Calculated properties

| Compound | Case | Theory | Remark | Result |
|---|---|---|---|---|
| hydroxylated m-HfO2(-111) with 2.3 terminal and 2.3 bridging OH groups per nm² | band of the bend of OH bonded to two Hf (the higher in wavenumber of 2 such; 2 modes per cell) at the reacting site before the step O-H* + MoF6 → O-MoF5* + HF, 1.3 nm² cell | PBEsol | not checked against measurements; other bonds also changed, which the equation doesn't show | infrared intensity (per cell, field normal to the surface) 0.7 km/mol |
| bare ruthenium (0001) substrate | band of the antisymmetric deformation of CH3 bonded to three Ru (2 modes per cell) at the reacting site after the step GaMe3 → GaMe2* + Me*, 1.0 nm² cell | r²SCAN+rVV10 | not checked against measurements; the product may have lower forms | infrared intensity (per cell, field normal to the surface) 0.0 km/mol |
| α-cristobalite SiO2(101) surface with 4.9 single silanol groups per nm² | band of the Si-O stretch of OH bonded to Hf and Si (one mode per cell) at the reacting site after the step O-HfCl3* + O → O-HfOCl2* + Cl (earlier: HfCl4 binds at O-H and loses Cl as HCl), 1.6 nm² cell | PBEsol | not checked against measurements; the product may have lower forms | infrared intensity (per cell, field normal to the surface) 38 km/mol |
| OH/4H-SiC(0001) (1 ML, Si on-top sites) | band of the Si-O stretch of OH bonded to Si (the higher in wavenumber of 2 such; one mode per cell) at the reacting site before the step O-H* + MoO2Cl2 → O-MoO2Cl* + HCl, 1.0 nm² cell | PBEsol | not checked against measurements; an idealized termination; rough, from few k-points | infrared intensity (per cell, summed over both in-plane directions) 32 km/mol |
| a-InGaZnO4 with 6.9 surface OH sites per nm² | band of the antisymmetric C-H stretch of CH3 bonded to Si (the lower in wavenumber of 2 such; one mode per cell) at the reacting site after the step O-H* + O-SiMe2(NMe2)* → (O)2SiMe2* + HNMe2 (earlier: SiMe2(NMe2)2 binds at O-H and loses NMe2 as HNMe2), 1.2 nm² cell | PBEsol | not checked against measurements; one small patch, and a learned potential made the glass; the product may have lower forms | infrared intensity (per cell, field normal to the surface) 2.0 km/mol |
| otherwise H-covered Si(110) | band of the Ge-H stretch of GeH bonded to Ge and two Si (one mode per cell) at the reacting site after the step SiH3CH3(g) → SiH2CH3* + H* (at two bonded surface atoms (bare Ge and bare Ge)), 1.3 nm² cell | rev-vdW-DF2 | not checked against measurements; the product may have lower forms | infrared intensity (per cell, field normal to the surface) 13 km/mol |
| Ge(100)-(2×1), with one H on each dimer atom | band of the bend of GeH bonded to three Ge (6 modes per cell) at the reacting site before the step Ge-H* + MoO2Cl2 → Ge-MoO2Cl* + HCl, 1.3 nm² cell | r²SCAN+rVV10 | not checked against measurements | infrared intensity (per cell, field normal to the surface) 0.9 km/mol |
| bare rhodium (111) substrate | band of the C-H stretch of CH3 bonded to N (the lower in wavenumber of 2 such; 2 modes per cell) at the reacting site after the step SiMe3(NMe2) → SiMe3* + NMe2*, 1.0 nm² cell | r²SCAN+rVV10 | not checked against measurements; the product may have lower forms | infrared intensity (per cell, field normal to the surface) 1.7 km/mol |